{"compound": "the reaction Al(N(CH3)2)2Cl* → Al(N(CH3)2)Cl* + N(CH3)2* on Al-terminated θ-CuAl2(001)", "method": "RPBE//rev-vdW-DF2", "remark": "this method puts whole depositions too far uphill", "reaction energy (each species adsorbed separately) [eV]": 0.11}
{"compound": "the reaction Ti(N(CH3)2)3(NH2)(Cp)* → Ti(HN(CH3)2)(N(CH3)2)2Cp(NH)* on N/Ti-terminated TiN(100)", "method": "optB88-vdW//rev-vdW-DF2", "remark": "this method puts whole depositions too far uphill", "reaction energy (each species adsorbed separately) [eV]": -0.91}
{"compound": "amorphous Al2O3 with 7.2 OH per nm²", "system": "reaction [CHO2]* + MoCl5 → Cl* + [CHO2]MoCl4* at a full inhibitor layer of HCOOH (bound by HCOOH + OH* → CHO2* + H2O; 4.5 per nm²), less one molecule per cell,, 1.11 nm² cell", "method": "optB88-vdW//r2SCAN+rVV10", "remark": "not checked against measurements; one patch of a glass that a learned potential made; other bonds change too; the slab has a lower form", "reaction energy (from the separated reactants to the adsorbed products) [eV]": -0.48}
{"compound": "the reaction Mo(N(CH3)2)(NH3)* → Mo(HN(CH3)2)(NH2)* on Mo/N-terminated β-Mo2N(001)", "method": "rev-vdW-DF2", "remark": "this method puts whole depositions too far uphill", "reaction energy (each species adsorbed separately) [eV]": -0.11}
{"compound": "dissociation of adsorbed CH2NH2 into adsorbed CHNH2 and H on Rh(111)", "method": "optB88-vdW//rev-vdW-DF2", "remark": "not checked against measurements", "reaction energy (each species adsorbed separately) [eV]": 0.01}
{"compound": "splitting of surface-bound SiO into adsorbed oxygen and silicon atoms on Al/Co-terminated CoAl(110)", "method": "r2SCAN+rVV10//rev-vdW-DF2", "remark": "not checked against measurements; the slab's lower magnetic state isn't used", "reaction energy (each species adsorbed separately) [eV]": -0.12}
{"compound": "bond scission of adsorbed CHNH that gives CH* and NH* on the Si-terminated (110) surface of Mo5Si3", "method": "optB88-vdW//rev-vdW-DF2", "remark": "not checked against measurements", "reaction energy (each species adsorbed separately) [eV]": -0.85}
{"compound": "reaction Ru(Me-amd)(CO)* → Ru(Me-amd)* + CO* on Al-terminated RuAl(100)", "system": "Me-amd: N,N'-dimethylacetamidinate", "method": "optB88-vdW//rev-vdW-DF2", "remark": "this method puts whole depositions too far uphill", "reaction energy (each species adsorbed separately) [eV]": 2.26}
{"compound": "Si2H6(a) + F(a) → SiH3SiH2(a) + HF(a) on TaSi2(10-12) (Si-terminated)", "method": "RPBE//rev-vdW-DF2", "remark": "not checked against measurements; an adsorbate has partly split", "reaction energy (each species adsorbed separately) [eV]": 0.82}
{"compound": "Al(C2H5)3F* dissociation into Al(C2H5)2F* and C2H5* on the Al/Rh-terminated RhAl(110) surface", "method": "RPBE//rev-vdW-DF2", "remark": "this method puts whole depositions too far uphill; a bond is so stretched that an adsorbate may be little more than its pieces", "reaction energy (each species adsorbed separately) [eV]": -0.85}
{"compound": "unpassivated Ru(0001) surface", "system": "reaction OMe* + H* → MeOH (ligand's removal by adsorbed hydrogen; following MeOH → OMe* + H*), 1.01 nm² slab cell", "method": "rev-vdW-DF2//r2SCAN+rVV10", "remark": "not checked against measurements", "reaction energy (to the separated products) [eV]": 1.42, "reaction energy (to the adsorbed products, before desorption) [eV]": 0.67, "desorption energy of the gaseous product [eV]": 0.74}
{"compound": "hydroxylated hexagonal La2O3(0001), with 10.0 OH per nm²", "system": "reaction OH* + BuSH → SBu* + H2O (BuSH = butanethiol), 1.20 nm² cell", "method": "HSE06-D3(BJ)//r2SCAN+rVV10", "remark": "not checked against measurements; the slab has a lower form; the surface has many forms, and lower ones may exist", "reaction energy (from the separated reactants to the adsorbed products) [eV]": -1.32, "reaction energy (from the separated reactants to the separated products) [eV]": -0.61, "desorption energy of the gaseous product [eV]": 0.71}
{"compound": "Al(111) at a terrace loading of 8.2 H/nm²", "system": "etch step *AlH + *H → AlH2(g) (the Al is an adatom, and takes H from the terrace), lateral cell area of 1.10 nm²", "method": "r2SCAN+rVV10", "remark": "not checked against measurements; the open-shell product is less sure", "reaction energy (to the separated products) [eV]": 1.72, "desorption energy of the gaseous product [eV]": 2.07, "desorption energy of the gaseous product (from its lowest adsorbed form found) [eV]": 2.25}
{"compound": "dissociation of adsorbed CHCHCHC into adsorbed CCHCHC and H on Ni(111)", "method": "rev-vdW-DF2", "remark": "not checked against measurements", "reaction energy (each species adsorbed separately) [eV]": -0.07}
{"compound": "amorphous Si3N4 film surface with NH2 and NH site densities of 4.3 and 4.3 nm⁻², respectively", "system": "reaction N-H* + Ru(EtCp)2 → N-Ru(EtCp)* + EtCpH (Ru(EtCp)2 = bis(ethylcyclopentadienyl)ruthenium) at a full inhibitor layer of butanoic acid (bound by nPrCOOH + NH2* → C4H7O2* + NH3; 4.3 per nm²), less one molecule per cell,, lateral cell area: 1.16 nm²", "method": "optB88-vdW//r2SCAN+rVV10", "remark": "not checked against measurements; its edge-sharing tetrahedra may be unusually reactive; one patch of a glass that a learned potential made; the slab has a lower form", "reaction energy (from the separated reactants to the adsorbed products) [eV]": 1.60}
{"compound": "Si0.5Ge0.5(100)-(2×1), with one H on each dimer atom", "system": "etch step (*Si)GeH3 + H(g) → *Si• + GeH4(g) (H• breaking the last Ge-Si back bond, from the Ge side; once the site has reacted with 2 H2), at a site where one Ge atom starts bonded to H at 1.53, H at 1.53, H at 1.54, Si at 2.39 Å, 1.22 nm² cell", "method": "r2SCAN+rVV10", "remark": "not checked against measurements; one random arrangement of the alloy", "reaction energy (from the separated reactants to the separated products) [eV]": -1.21, "reaction energy (from the separated reactants to the adsorbed products, before desorption) [eV]": -1.46, "desorption energy of the gaseous product [eV]": 0.25}
{"compound": "the reaction Ni(CH2CHCH2)* → Ni* + CH2CHCH2* on Al/Ni-terminated NiAl(110)", "method": "r2SCAN+rVV10//rev-vdW-DF2", "remark": "this method puts whole depositions too far uphill", "reaction energy (each species adsorbed separately) [eV]": 0.97}
{"compound": "elementary step SiH4* → SiH3* + H* at the Co/Si-terminated (100) surface of CoSi", "method": "RPBE//rev-vdW-DF2", "remark": "not checked against measurements", "reaction energy (each species adsorbed separately) [eV]": -0.25}
{"compound": "amorphous SiO2 with 4.1×10¹⁴ OH/cm²", "system": "reaction O-H* + SiH2I2 → O-SiHI2* + H2, lateral cell area: 1.45 nm²", "method": "ωB97M-V//r2SCAN+rVV10", "remark": "not checked against measurements; one patch of a glass that a learned potential made; the slab has a lower form", "reaction energy (from the separated reactants to the adsorbed products) [eV]": -1.13, "reaction energy (from the separated reactants to the separated products) [eV]": -1.08, "desorption energy of the gaseous product [eV]": 0.05}
{"compound": "MoCl2(ads) → MoCl(ads) + Cl(ads) on Si-terminated Mo3Si(110)", "method": "rev-vdW-DF2", "remark": "this method puts whole depositions too far uphill", "reaction energy (each species adsorbed separately) [eV]": 0.21}
{"compound": "otherwise clean silicon (001) surface with 2×1 periodicity and a single phosphorus atom immediately below the reaction site", "system": "reaction GeH3* → GeH2* + H* (decomposition of an adsorbed fragment; the group's H moves to a surface Si atom that is three or more bonds from its site, and its Ge atom bonds to a surface Si atom that is two bonds from its site) at the two atoms of one dimer (Si-GeH3 and Si-H), 2.36 nm² slab cell", "method": "RPBE//r2SCAN+rVV10", "remark": "not checked against measurements; a bare dimer is flat rather than buckled in some state", "reaction energy [eV]": -0.79, "reaction energy (to the product, at the best site found) [eV]": -1.11}
{"compound": "clean (110) facet of Mo", "system": "reaction HfCpCl3 → Hf(C5H5)Cl2* + Cl* (HfCpCl3 = trichloro(cyclopentadienyl)hafnium), lateral cell area: 1.12 nm²", "method": "r2SCAN+rVV10", "remark": "not checked against measurements", "reaction energy (from the separated reactants to the adsorbed products) [eV]": -3.50}
{"compound": "the reaction HCN* → CN* + H* on Co/Si-terminated CoSi2(110)", "method": "RPBE//rev-vdW-DF2", "remark": "not checked against measurements", "reaction energy (each species adsorbed separately) [eV]": 0.41}
{"compound": "hydroxylated m-ZrO2(-111) (4.5 bridging OH nm⁻²)", "system": "etch step *Zr + *OH + HCl(g) + H2O(g) → *Zr-Cl + H2O(g) + H2O(g) (HCl turning OH into H2O, with H2O as the proton's relay), lateral cell area of 1.33 nm²", "method": "rev-vdW-DF2//r2SCAN+rVV10", "remark": "not checked against measurements", "reaction energy (from the separated reactants to the separated products) [eV]": -0.27, "reaction energy (from the separated reactants to the separated products, at the best site found) [eV]": -0.57, "reaction energy (from the separated reactants to the adsorbed products, before desorption) [eV]": -2.40}
{"compound": "*CH3C + *O → *CH2C + *OH on Cu(111)", "method": "RPBE//rev-vdW-DF2", "remark": "not checked against measurements", "reaction energy (each species adsorbed separately) [eV]": -0.14}
{"compound": "elementary step CH2C(CH)CH2* → CH2C(CH)CH* + H* on the Ru/Si-terminated (110) surface of RuSi in the CsCl structure type", "method": "rev-vdW-DF2", "remark": "not checked against measurements", "reaction energy (each species adsorbed separately) [eV]": 0.57}
{"compound": "surface reaction SiCl2I(a) → SiClI(a) + Cl(a) on the Si termination of HfSi(210) (unit cell axes b < c < a)", "method": "r2SCAN+rVV10//rev-vdW-DF2", "remark": "not checked against measurements", "reaction energy (each species adsorbed separately) [eV]": -0.34}
{"compound": "the reaction SiCl2N(CH3)2* → N(CH3)2* + SiCl2* on Si-terminated hexagonal MoSi2(10-11)", "method": "RPBE//rev-vdW-DF2", "remark": "not checked against measurements", "reaction energy (each species adsorbed separately) [eV]": -0.31}
{"compound": "bond scission of adsorbed CH2CCH that gives CH2* and CHC* on the Si-terminated (111) surface of NiSi2", "method": "optB88-vdW//rev-vdW-DF2", "remark": "not checked against measurements", "reaction energy (each species adsorbed separately) [eV]": 1.07}
{"compound": "dissociation of adsorbed W(OH)F4 into adsorbed WOF4 and H on W(110)", "method": "r2SCAN+rVV10//rev-vdW-DF2", "remark": "this method puts whole depositions too far uphill", "reaction energy (each species adsorbed separately) [eV]": -0.88}
{"compound": "amorphous Si2N2O surface terminated with 1.7 NH2, 3.4 OH and 3.4 NH groups per nm²", "system": "reaction O-H* + SiH4 → O-SiH3* + H2, lateral cell area: 1.18 nm²", "method": "ωB97M-V//r2SCAN+rVV10", "remark": "not checked against measurements; its edge-sharing tetrahedra may be unusually reactive; one patch of a glass that a learned potential made; the gaseous product is hardly bound there; the slab has a lower form", "reaction energy (from the separated reactants to the adsorbed products) [eV]": -0.96}
{"compound": "reaction Ir(EtCp)(cod)* → Ir(cyclo[C(CHCH3)CHCHCHCH])(cod)* + H* on Si-terminated IrSi(011) (axes b < a < c)", "system": "cod: 1,5-cyclooctadiene", "method": "optB88-vdW//rev-vdW-DF2", "remark": "this method puts whole depositions too far uphill", "reaction energy (each species adsorbed separately) [eV]": -0.88}